DFT results

When MoF adsorbed on Mo(110) precovered with 8.0 N per nm² (1.12 nm² cell) is calculated with rev-vdW-DF2, the net Bader charge of the adsorbate is 0.78 e, the Δφ on adsorption is -0.03 eV and the ω_max of the adsorbate (harmonic) is 642 1/cm. We ran ωB97X-D3(BJ) on gaseous Zn(MeCp) (name: (methylcyclopentadienyl)zinc) and found that its Hirshfeld charge on Zn is 0.24 e, its Hirshfeld charge on the MeCp ligand is -0.24 e, its Hirshfeld ρs(Zn) is 0.89 and its sum of Hirshfeld atomic spin populations over the methylcyclopentadienyl (MeCp) ligand is 0.11. When the dissociation of Pd(OH)2⁺ into Pd(OH) and OH⁺ in the gas phase is calculated with ωB97M-V//ωB97X-D3(BJ) (remark: not checked against measurements), the 0 K dissociation energy is 5.62 eV. When the reaction Si-H* + SiMe3(NMe2) → Si-NMe2* + SiHMe3 (SiMe3(NMe2) = (dimethylamino)trimethylsilane) on (NH2 + H)/Si(100)-(2×1) (1 NH2 and 1 H per dimer, all NH2 on the same side of the row) (in-plane cell area 1.18 nm²) is calculated with rev-vdW-DF2//r2SCAN+rVV10 (remark: not checked against measurements), the reaction energy from the separated reactants to the adsorbed products is -0.25 eV, the overall energy change of reaction from isolated reactants to isolated products is 0.03 eV and the energy of desorption of the volatile product is 0.28 eV. When Co(C10H12N2O8)(H2O)²⁻ (aq) (capped trigonal prismatic, quartet, ligand bound by 2 amine N and 4 carboxyl O; ligand, in any protonation state: ethylenediaminetetraacetate) is calculated with ωB97M-V/SMD//B3LYP-D4 with 12 explicit outer waters, the Σq_IAO(outer H2O) is -0.63 e. When V_O–V_O in orthorhombic Si2N2O in Cmc21 (charge +1, spin 1/2, about Cs symmetry, nucleus: Si with 1 O at 1.63 Å and 3 N at 1.71 to 1.76 Å, 2.94 Å from the atom with the most spin, mean of 2 alike) is calculated with HSE06 (remark: this charge is never the stable one; the isotropic part lacks core polarization), the ²⁹Si Fermi contact term is -4.75 MHz and the silicon-29 dipolar hyperfine coupling constant (A∥ − A_iso)/2 is -0.62 MHz. When Cu adatom on free-standing 1L 1H-WS2 with one top-face S atom exchanged for O is calculated with r2SCAN+rVV10 (remark: this method missed its lab check), the Eb at the lowest-energy site, relative to the free atom (positive = bound) is 1.43 eV, the saddle-point energy for passing through, measured from the free-atom limit is 3.31 eV, the energy at the most stable site relative to bulk Cu is 2.71 eV, the ETS for penetration vs. bulk Cu is 7.45 eV, the lowest-energy-site energy with respect to an adatom on the pristine monolayer is 0.02 eV and the transition-state energy for passing through the sheet, relative to an adatom on the pristine sheet is 4.76 eV. When the reaction Mo(N(CH3)2)(NH3)* → Mo(HN(CH3)2)(NH2)* on Mo/N-terminated β-Mo2N(001) is calculated with optB88-vdW//rev-vdW-DF2 (remark: the same calculation in rev-vdW-DF2 missed its lab check), the activation energy from the adsorbed reactant is 1.51 eV.